Simulation summary

* pristine Cu(111), surface Cu atom (bonded to 9 Cu, and to N of the adsorbate; 0.3 Å above the adsorbate-free surface's top heavy atom; one of 3 alike) beside intact adsorbed Mo(NtBu)2(NMe2)2, surface coverage 0.67 nm⁻²: r2SCAN ΔSCF on r2SCAN+rVV10 geometries (remark: its lab check passed, but had no case like this) binding energy of the Cu 2p3/2 photoemission line (zero at the Fermi level, calibrated using one measured line) 932.68 eV, Cu 2p3/2 chemical shift referenced to the substrate's own Cu 2p3/2 line -0.12 eV, initial-state term of ΔEB(Cu 2p3/2) relative to the substrate line 0.04 eV, screening component of the substrate-referenced copper 2p3/2 binding-energy shift -0.16 eV
* clean Cu₂O(111) surface, surface Cu atom (bonded to O, and to O of the adsorbate; 0.6 Å below the adsorbate-free surface's top heavy atom) beside intact adsorbed EtOH, surface coverage 0.81 nm⁻²: PBEsol ΔSCF on r2SCAN+rVV10 geometries (remark: its lab check passed, but had no case like this; another termination may be more stable; the surface is metastable, as it has a lower form; includes a rearrangement of the slab; its calibration, in a metal, may not carry over; less sure for a transition metal in a compound) Cu 2p3/2 BE (vs. E_vac of the adsorbate-free surface, one-point calibration to experiment) 937.68 eV